DFT results

H-passivated diamond(111) with a single H on each top-layer C, band of the bend of CH bonded to three C (mixed with the motion of the slab's own bonds; 10 modes per cell) at the reacting site before the step C-H* + MoO2Cl2 → C-MoO2Cl* + HCl, cell covering 0.9 square nanometres
functional: r²SCAN+rVV10
remark: not checked against measurements
infrared intensity per cell for polarization perpendicular to the surface: 0.0 km/mol

single layer of 2H-MoSe2 in vacuum with two adjacent selenium atoms missing from the same plane
functional: r²SCAN+rVV10 with spin–orbit coupling
remark: such values missed their lab check
(0/+) charge transition level above the VBM: -0.55 eV
(0/+) charge transition level below the CBM: 2.01 eV
CTL (+1/0) w.r.t. vacuum: -6.03 eV
(-/0) charge transition level above the VBM: 1.10 eV
(-/0) charge transition level below the CBM: 0.37 eV
CTL (0/-1) w.r.t. vacuum: -4.38 eV

β-Si3N4, S_N defect, N sublattice position coordinated by 3 Si atoms, mean separation 1.73 Å, total spin magnetization 0 μB (charge state +1), 1 μB (charge state 0)
functional: HSE06
remark: one charge is never the lowest (negative U); one vibration describes it poorly; such values missed their lab check
Huang–Rhys factor on the q = +1 potential energy surface, starting from the q = 0 structure: 57
effective vibrational energy ħΩ of the charge +1 state along the +1/0 configuration coordinate: 45 meV
effective vibrational energy ħΩ of the charge 0 state along the +1/0 configuration coordinate: 36 meV
luminescence band width at 0 K for capture of a hole by the defect with charge 0: 0.60 eV

theta-CuAl2 (I4/mcm), r²SCAN geometry
functional: LAK
average carrier speed at the Fermi level: 12.0 ×10⁵ m/s

bare monoclinic HfO2(-111), Si atom (in C3H10NSi; bonded to N and 3 C) of reacted SiMe3(NHSiMe3) (split into C3H9Si (on O) and C3H10NSi (on Hf)), coverage 0.76 per nm²
functional: r²SCAN+rVV10
remark: other products may be lower
silicon–nitrogen bond length: 1.73 Å
silicon–carbon bond length: 1.87 Å
vertical distance above the highest heavy atom of the adsorbate-free surface: 2.2 Å

Al-doped antipolar orthorhombic Pbca HfO2 with 6.25% Al on the cation sites and 1.56% charge-compensating O vacancies on the O sites, +1% biaxial strain relative to the polar phase's (111) plane, lowest-energy orientation for this phase, one Hf30Al2O63 SQS cell
functional: PBEsol
remark: not checked against measurements
relative energy with respect to the ferroelectric Pca2_1 film: 3.2 meV per formula unit

tetragonal SrTiO3 (I4/mcm), vacancy of Sr, charge -1, spin 1/2, about C1 symmetry, nucleus: Sr with 12 O at 2.63 to 2.88 Å, 2.78 Å from the atom with the most spin
functional: DD-PBE0 on HSE06 geometries
remark: this charge is never the stable one; some of the distortion may be the host's own
⁸⁷Sr quadrupolar coupling constant CQ: 4.91 MHz
site spin magnetisation (Voronoi-cell integration): -0.003 electrons

Ru monomer on a monolayer of Al strained pseudomorphically to Cu(111)
functional: r²SCAN+rVV10
remark: the adatom is metastable, as it's lower once it enters or rearranges the surface; the adatom is partly embedded, or the surface buckles under it; the added element's arrangement is assumed
shortest distance to an Al atom at the most stable adsorption site: 2.40 Å
vertical adatom height in the most favourable adsorption site, referenced to the clean surface's outermost atom: 1.68 Å
Hirshfeld spin moment (absolute value) of the adsorbed atom at its global-minimum adsorption site: 0.00 μ_B

clean W(110) surface, reaction Mo(NtBu)2(NMe2)2 → Mo(NtBu)2(NMe2)* + NMe2* (Mo(NtBu)2(NMe2)2 = bis(tert-butylimido)bis(dimethylamido)molybdenum) at a full inhibitor layer of bis(dimethylamino)dimethylsilane (bound by SiMe2(NMe2)2 → SiC4H12N* + C2H6N*; 1.3 per nm²), cell footprint 1.48 nm²
functional: optB88-vdW//r²SCAN+rVV10
remark: not checked against measurements; a product has no bond to the surface, and might desorb; the inhibitors move aside, over an unknown barrier
reaction energy to the adsorbed products, relative to the separated reactants: 0.08 eV

CoSi2 (Fm-3m), Ru on Co's site
functional: RPBE on r²SCAN geometries
remark: not checked against measurements
heat of solution of ruthenium (references: bulk Ru and bulk Co): 0.75 eV

gaseous CrOBr3⁺, singlet, cation of: tribromooxochromium
functional: B2GP-PLYP-D3(BJ)//ωB97X-D3(BJ)
remark: a ground state's spin is unsure
electronic energy difference (triplet minus singlet): 3.29 eV

rutile SnO2 (P42/mnm), As_O defect
functional: HSE06
closest arsenic–oxygen distance, charge state +5: 1.77 Å
magnitude of the As displacement from its lattice site for defect charge +5: 1.56 Å
closest arsenic–oxygen distance, charge state +3: 1.82 Å
magnitude of the As displacement from its lattice site for defect charge +3: 1.29 Å
closest arsenic–oxygen distance, charge state +1: 1.88 Å
magnitude of the As displacement from its lattice site for defect charge +1: 0.87 Å

amorphous-phase SiO2, θ(F) = 4.1 nm⁻², reaction Si* + F* + CH3OH(g) → Si(OCH3)* + HF(g) at a top Si atom (originally bonded to 3 O and 1 F), simulation cell with a 1.45 nm² cross-section parallel to the surface
functional: RPBE//r²SCAN+rVV10
remark: not checked against measurements; one patch of a glass that a learned potential made
reaction energy of the ligand's uptake: 0.41 eV

C_O in the W(110)/a-Al2O3/W(110) stack with 6.2 excess O per nm², site coordinated to 1 Al and 3 W, 1.2 Å from the electrode's surface plane at interface 1, 8.8×10¹³ cm⁻²
functional: LAK
remark: one site in one model; unstable Bader basins
number of electrons transferred from the defect to the electrode (Bader): -0.39
net Bader charge of the C atom: -1.89 e

cubic rocksalt (B1) AlN with magnesium and molybdenum substituting 25% and 8.33% of the cations, respectively, zero external stress, random alloy modelled by one Al32Mg12Mo4N48 SQS
functional: PBEsol
remark: not checked against measurements
a lattice parameter: 4.145 Å

hydrogenated amorphous silicon carbonitride (SiCN:H) with 39% H (modelled as Si36N22C28H54), one Cl2 molecule, at one cell's lowest site, centred 2.69 Å from the nearest atom of the undisturbed glass, closest contact Cl to H 2.37 Å
functional: r²SCAN on r²SCAN+rVV10 geometries
remark: not checked against measurements; the glass is a bond-switching model; for the intact gas, which may also react with the glass
binding energy of the dissolved species in the host (free gas as zero, negative if bound): 0.04 eV

AlN (wurtzite), Zn content 12.5% and W content 4.17% of cation sites, unstressed single-domain crystal, disorder represented by a single Al40Zn6W2N48 quasirandom cell
functional: LDA
remark: the same calculation in r2SCAN+rVV10 missed its lab check
piezo coefficient d33: 7.9 pm/V
piezo coefficient d31: -3.1 pm/V
piezo coefficient d15: -3.4 pm/V
effective piezoelectric coefficient d33,f of a clamped film along c: 5.63 pm/V

initially bare α-MoO3(010), after replacing 7.0 O per nm² by 2 F each, 1.29 nm² cell
functional: r²SCAN+rVV10
remark: a rebuilt layer, which a real surface needn't reach; the slab may be too thin
mean Bader charge of added F bonded to 1 Mo: -0.60 e
mean F-Mo bond length for added fluorine bonded to 1 Mo: 1.864 Å

InGaZnO4 (P2/m), N_O–N_O, Ga and Zn ordered in rows, charge +3, spin 1/2, on the O site with 2 Ga and 2 Zn at a mean 1.99 Å and the O site with 1 Ga and 3 In at a mean 2.15 Å, about Cs symmetry, nucleus: In with 6 O at 2.10 to 2.40 Å and 1 N at 2.35 Å, 2.35 Å from the atom with the most spin
functional: r²SCAN on HSE06 geometries
remark: the isotropic part lacks core polarization
Fermi contact hyperfine parameter a of ¹¹⁵In: 124 MHz
axial hyperfine parameter b for indium-115 (with A∥ = a + 2b): 18.2 MHz

AlN (wurtzite), In content 33.3% of cation sites, (0001)-oriented film at -2% biaxial strain, single Al32In16N48 special quasirandom structure, lowest unconstrained polarization-switching path found for 48 formula units
functional: LDA
remark: not checked against measurements
polarization switching barrier: 104.8 meV per formula unit

0.25 ML O(hcp)/Ru(0001)-(2×2), Sn atom (bonded to O of the surface) of reacted SnCl4 (split into Cl3Sn (on O and Ru) and Cl (on Ru)), 0.99 nm⁻² coverage
functional: r²SCAN on r²SCAN+rVV10 geometries
remark: other products may be lower
ground-state q_Bader(Sn): 1.32 e
Bader charge of Sn with the core hole (hole charge included): 1.36 e
increase in the adsorbate's Bader electron population with the core hole (an overestimate of the charge transfer): 0.84

the gas-phase dissociative ionization e⁻ + Rh(hfac)(C2H4) → Rh(C2H4) + hfac⁺ (rearranged) + 2 e⁻, hfac: hexafluoroacetylacetonato
functional: B2GP-PLYP-D3(BJ)//ωB97X-D3(BJ)
remark: not checked against measurements
thermochemical threshold Eth(0 K): 13.88 eV

ordered Hf0.5Zr0.5O2 (P-1), B_i defect, ordered alloy
functional: r²SCAN with HSE06 band edges
remark: a lower state may be missing; such peaks were too low in GaN
peak emission energy Eem for hole capture at charge +1 (if radiative): 1.73 eV

a 3-atom Sb cluster on a free monolayer of MoS2, with one top S in 16 missing, lowest form found, unreacted with the surface
functional: PBEsol
remark: the same calculation in r2SCAN+rVV10 missed its lab check; a cluster changed between flat and heaped in this method; the flat form isn't level
per-atom atomization energy of the supported cluster, to free atoms and the bare surface: 2.76 eV

a-TiO2 with an OH site density of 4.1 sites/nm², reaction [C4H9S]* + Ru(EtCp)2 → EtCp* + [C4H9S]Ru(EtCp) (Ru(EtCp)2 = bis(ethylcyclopentadienyl)ruthenium) at a full inhibitor layer of butanethiol (bound by BuSH + OH* → C4H9S* + H2O; 2.7 per nm²), less one molecule per cell,, cell footprint 1.46 nm²
functional: rev-vdW-DF2//r²SCAN+rVV10
remark: not checked against measurements; a higher saddle may lie on the way; from a constrained structure, not a true saddle; one patch of a glass that a learned potential made; the constraint may raise the top; the products lie above the transition state
saddle-point energy relative to the isolated reactants: 1.36 eV

gas-phase oxidative addition Pt(CH3)2(cod) + H2O → PtH(CH3)2(cod)(OH), cod: 1,5-cyclooctadiene
functional: PBE0-D3(BJ)//ωB97X-D3(BJ)
remark: the same calculation in ωB97M-V missed its lab check on activation energies
ΔH‡ (298 K, singlet path, vs. separated reactants): 194.4 kJ/mol

reaction MoCpN(CO)2* → MoCp(CO)2* + N* on Mo(110)
functional: harmonic transition-state theory on rev-vdW-DF2
remark: this method missed its lab check on barriers; the saddle has no imaginary mode on a rigid slab
log10 of the rate constant of the forward reaction in s⁻¹ at 200 °C: 3.8
log10 of the rate constant of the forward reaction in s⁻¹ at 300 °C: 5.5
log10 of the rate constant of the forward reaction in s⁻¹ at 400 °C: 6.7
common logarithm of the rate constant of the back reaction in s⁻¹ per site, at 300 °C and unit coverages: 7.0

GaN, Pt_Ga defect, charge 0, spin 3/2, about C3v symmetry, nucleus: Pt with 4 N at 2.09 to 2.10 Å, part of the defect and with the most spin
functional: DD-PBE0 on HSE06 geometries
site spin magnetisation (Voronoi-cell integration): 1.528 electrons

a-In–Ga–Zn–O with cation ratio In:Ga:Zn = 4:2:3, In atom (bonded to 6 O at 2.09 to 2.47 Å), undefected host, quenched structure no. 3
functional: r²SCAN
remark: such values missed their lab check, which had only other elements; a learned potential made the glass
nuclear quadrupole interaction constant C_Q(¹¹⁵In): -234 MHz
asymmetry parameter η of the electric field gradient tensor: 0.72

the aqueous cleavage of the Si-N bond of Si(NH2)3-NHSiH3 (a cluster model of silicon nitride) by NH3, 3 further explicit waters, etchant at 1 mol/L, associative path
functional: ωB97M-V/C-PCM//B3LYP-D4
remark: this method missed its lab check
Gibbs free energy of the reactant complex relative to the separated reactants at 25 °C: 27.6 kJ/mol
Gibbs free energy change at 25 °C from the separated reactants to transition state 1 (Si-N bond-forming step): 66.9 kJ/mol
G_rel of the 1st intermediate (adduct, T = 25 °C, referenced to separated reactants): 67.6 kJ/mol
Gibbs free energy change from the separated reactants to the second intermediate, an adduct, at 25 °C: 112.1 kJ/mol
relative Gibbs energy of TS3 (Si-N scission and H transfer, 25 °C, separated reactants = 0): 127.5 kJ/mol
Gibbs free energy of the product complex relative to the separated reactants at 25 °C: 31.3 kJ/mol

wurtzite CdS, As_Cd defect
functional: G0W0 from r²SCAN + r²SCAN+rVV10 relaxation energies
remark: a charge may not be stable; an unsure finite-size correction; not converged with the cell's size; not checked against measurements
(2+/3+) charge transition level above the VBM: 0.38 eV

P21/c HfO2 doped with 75% Zr on cation sites, the dopants filling adjacent cation planes in turn perpendicular to the b axis of the polar phase, Zr24Hf8O64 supercell, zero stress
functional: HSE06 on r²SCAN+rVV10 geometries
remark: not checked against measurements
ΔE vs. Pca2_1: -63.8 meV per formula unit